Calculated properties

| crystal | symmetry | functional | remark | enthalpy of formation [eV atom⁻¹] |
|---|---|---|---|---|
| VMoMnGe | F-43m, No. 216 | GGA-PBEsol | not the ground state | -0.12 |